amorphous gallium zinc oxide with an atomic Ga:Zn ratio of 5:1, O atom (bonded to 2 Ga and 2 Zn; 3.52 Å from the defect) at interstitial H (charge -1; as a hydroxyl; nearest metals Ga at 2.3 Å, Ga at 2.4 Å, Ga at 2.6 Å, Zn at 2.7 Å and Ga at 3.1 Å); LAK on r²SCAN geometries (remark: such values missed their lab check; a learned potential made the glass; metals trap two of the electrons); quadrupole coupling C_Q of ¹⁷O: 3.34 MHz
alpha-quartz SiO2 (P3221), Ga on Si's site next to Ge on Si's site, charge +1, spin 1, about C1 symmetry, nucleus: O with 2 Si at 1.59 to 1.64 Å, 4.09 Å from the atom with the most spin; DD-PBE0 on HSE06 geometries; isotropic ¹⁷O hyperfine coupling a: -6.62 MHz; axial ¹⁷O hyperfine coupling b (A∥ = a + 2b): -5.20 MHz; quadrupole coupling eQVzz/h of ¹⁷O: -5.02 MHz; net spin on the atom (in its Voronoi cell): 0.052 electrons
Si dangling bond (backed by three O) with As in place of the Si near the interface of SiO2 on Si0.5Ge0.5(001) strained to Si, a-SiO2 side of interface 2, d = 3.2 Å; DFT-HSE06 (remark: one site in one model); net spin moment (charge state 0): 0.00 μB; length of the As atom's shortest bond, to O (charge state 0): 1.759 Å; intrinsic atomic orbital (IAO) charge of the As atom (charge state 0): 1.35 e
am-Ta2O5 with a surface OH concentration of 4.7 per nm², C atom (in C6H15O3Ti; bonded to H, O and 2 C; one of 2 alike) of the adsorbed product of the step O-Ti(OiPr)3* + H2O → O-Ti(OH)(OiPr)2* + iPrOH (earlier: Ti(OiPr)4 binds at O-H and loses OiPr as iPrOH), adsorbate coverage of 0.79 per nm²; r²SCAN on r²SCAN+rVV10 geometries (remark: one small patch, and a learned potential made the glass; the surface is metastable, as it has a lower form; the product may have lower forms); Bader charge of C (ground state): 0.51 e; Bader charge of C (with the core hole, counting its charge): -0.54 e; adsorbate's gain of Bader electrons with the core hole (which overstates the charge transfer): 0.12; range of the initial-state C 1s shifts over the like atoms (highest less lowest): 0.07 eV
TaOBrI monolayer adopting the NbOI2 structure, bridging Br and I alternating, metals dimerized across Br, optimized after seeding polar displacements; DFT (LDA) (remark: not checked against measurements; it has no polar well); valence band maximum relative to the vacuum above: -5.446 eV; conduction band minimum relative to the vacuum above: -4.661 eV
pristine α-Al2O3(0001), reaction AlCl3(CH3CN)* + 3 H* (on O) → Al vacancy holding 3 H + AlCl3(CH3CN)(g) at a top Al atom (originally bonded to 3 O), lateral cell area of 1.37 nm²; RPBE//r²SCAN+rVV10 (remark: not checked against measurements; a state may be metastable); desorption energy of the etch product: 1.18 eV
the aqueous cleavage of the Si-N bond of SiF2-NH in the ring SiF2NH(SiH2NH)3 (a cluster model of silicon nitride) by HF, 3 further explicit waters, etchant at 1 mol/L, associative path; ωB97M-V/SMD//B3LYP-D4 (remark: this method missed its lab check); Gibbs energy of the reactant complex relative to the separated reactants (25 °C): 29.4 kJ/mol; Gibbs energy of the first transition state relative to the separated reactants (Si-F forms and H transfer, 25 °C): 36.6 kJ/mol; Gibbs energy of the first intermediate relative to the separated reactants (adduct, 25 °C): -4.0 kJ/mol; Gibbs energy of the second transition state relative to the separated reactants (H transfer, 25 °C): 13.0 kJ/mol; Gibbs energy of the second intermediate relative to the separated reactants (adduct, 25 °C): -13.8 kJ/mol; Gibbs energy of the third transition state relative to the separated reactants (Si-O forms, 25 °C): 11.1 kJ/mol
tetragonal MoSi2 (I4/mmm, no. 139), cleavage along a (001) plane doped with Ta at Mo sites, C11b structure, 2.44 Ta per nm² or 1 per 4 primitive cells of the plane, neutral cell, cut between atomic planes 1.33 Å apart, with Si outermost on both sides, with Ta in the crystal before cleaving; DFT-r2SCAN; Bader charge of Ta: 0.80 e; shortest Ta-Si distance: 2.632 Å; expansion normal to the sheet: 0.05 Å
amorphous gallium zinc oxide with an atomic Ga:Zn ratio of 1:5, Ga atom (with a share of the trapped electrons; neighbours O at 1.85, 1.85 and 1.90 Å; nearest metal Zn at 2.53 Å; 2.56 Å from the defect) at interstitial H (charge -1; as a hydroxyl; nearest metals Zn at 2.3 Å, Zn at 2.4 Å, Zn at 2.6 Å, Ga at 2.6 Å and Zn at 2.6 Å); r²SCAN ΔSCF (remark: not checked against measurements; a learned potential made the glass; metals trap two of the electrons, and in HSE06 such forms are almost never as stable as charge +1; includes a lasting rearrangement of the glass; without the cell's charged background, about 0.2 eV higher per unit of positive charge); core-level Ga 2p binding-energy shift (relative to its element's mean in the defect-free film): -0.20 eV
elementary step SiH(CH3)3* → SiH(CH3)2* + CH3* on Mo(110) at an O precoverage of 10.7 nm⁻², simulation cell of 1.12 nm² in the surface plane; harmonic transition-state theory on rev-vdW-DF2 (remark: this method missed its lab check on clean surfaces' barriers; the layer has a lower arrangement that the search missed; a lower path, on which other bonds change too, may exist; may be too fast, as any rise to the separated fragments isn't counted; further bonds break past the saddle); log10 of the forward rate constant in s⁻¹ (200 °C): -6.9; log10 of the forward rate constant in s⁻¹ (300 °C): -3.6; log10 of the forward rate constant in s⁻¹ (400 °C): -1.4; log10 of the reaction probability per collision from the gas (300 °C, if the layer doesn't block it): -10.1
S at the coincidence-site interface formed by Ru(0001) and wurtzite-type AlN(000-1) with N termination, one solute per 0.76 nm² of interface, lattice-matched at 4:3 surface cells with a 30° twist, mismatch strain of 0.5% and 0.5% taken up by AlN; DFT-PBEsol (remark: the same calculation in r2SCAN missed its lab check; an idealized interface, with no sites tried inside the AlN); Rice-Wang change in the work of separation per solute atom (negative if embrittling) (solute on the Ru fracture surface): -2.33 eV
amorphous HfF4, reaction HfH3* + F* + SiH4(g) → HfH4* + SiH3F(g) at a top Hf atom (originally bonded to 6 F), 1.39 nm² cell; RPBE//r²SCAN+rVV10 (remark: not checked against measurements; includes a rearrangement of the surface; one site of one small amorphous model); reaction energy of the ligand's uptake: 1.13 eV
single N2 molecule in an interstitial position in amorphous 2:1 In-Ga oxide; HISS (remark: a learned potential made the glass; not checked against measurements; a lower hop is often missed; one hop doesn't show how mobile it is); standard deviation over sites beside voids of the lowest single-hop barrier (charge 0, N2 moves to another place): 0.66 eV
clean W(110), Cl atom (in Cl3Si; bonded to Si) of the adsorbed product of the step SiCl4 → SiCl3* + Cl*, adsorbate coverage of 0.88 per nm²; PBEsol ΔSCF on r²SCAN+rVV10 geometries (remark: not checked against measurements; the product may have lower forms; a charge-transfer final state, so the main line may lie higher); core-level Cl 2p3/2 binding-energy shift (relative to Cl bonded to Si in gaseous SiCl4, after adding the adsorbate-free surface's work function): -2.74 eV
In 5-mer on clean Si(100) reconstructed p(2×2) with buckled dimers, putative global minimum, unreacted with the surface; DFT-PBEsol (remark: the same calculation in r2SCAN+rVV10 missed its lab check; a cluster changed between flat and heaped in this method; the flat form isn't level); binding energy per atom against isolated adatoms (positive if bound): 0.22 eV; energy to detach one atom as an isolated adatom: 0.50 eV; binding energy per atom against free atoms (positive if bound): 3.10 eV; energy to split into adsorbed clusters of 3 and 2 atoms: 0.44 eV
excess fluorine atom in a-W2C, highest transition state along the easiest infinite diffusion path in a single cell, W neighbor distances 2.05/2.05/2.06 Å, no ZPVE; DFT-r2SCAN (remark: not checked against measurements; an unconverged hop may be higher; for H in metallic glasses such barriers are mostly above the measured ones; a learned potential made the glass); activation energy of permeation (per atom, from F2 gas): 0.75 eV